Crystal  Theory  Remark  Refractive index at 1550 nm
amorphous GeTeS (atomic ratio Ge:Te:S = 28:32:40)  r2SCAN with HSE06's shift  a learned potential made the glass  2.837
amorphous Ge5Se55S40  r2SCAN with HSE06's shift  a learned potential made the glass  2.362
amorphous SbTeS (atomic ratio Sb:Te:S = 40:28:32)  r2SCAN with HSE06's shift  a learned potential made the glass  3.785
amorphous As50Se50  r2SCAN with HSE06's shift  a learned potential made the glass  3.058
amorphous AsTeSe (atomic ratio As:Te:Se = 6:36:58)  r2SCAN with HSE06's shift  a learned potential made the glass  3.641
amorphous GeSe (atomic ratio Ge:Se = 44:56)  r2SCAN with HSE06's shift  a learned potential made the glass  3.069
amorphous GeTeS (atomic ratio Ge:Te:S = 15:35:50)  r2SCAN with HSE06's shift  a learned potential made the glass  3.164
amorphous As25Sb25P15Te35  r2SCAN with HSE06's shift  a learned potential made the glass  4.993
amorphous Ge27S45Te28  r2SCAN with HSE06's shift  a learned potential made the glass  2.611
amorphous GaGeSe (atomic ratio Ga:Ge:Se = 26:20:54)  r2SCAN with HSE06's shift  a learned potential made the glass  2.909
amorphous As40Se35Te25  r2SCAN with HSE06's shift  a learned potential made the glass  3.429
amorphous As5Se95  r2SCAN with HSE06's shift  a learned potential made the glass  2.645
amorphous GeSbSeS (atomic ratio Ge:Sb:Se:S = 16:9:45:30)  r2SCAN with HSE06's shift  a learned potential made the glass  2.449
amorphous As31Se69  r2SCAN with HSE06's shift  a learned potential made the glass  2.814
amorphous Ge2As3Se5  r2SCAN with HSE06's shift  a learned potential made the glass  2.877
amorphous PTeSe (atomic ratio P:Te:Se = 10:64:26)  r2SCAN with HSE06's shift  a learned potential made the glass  4.222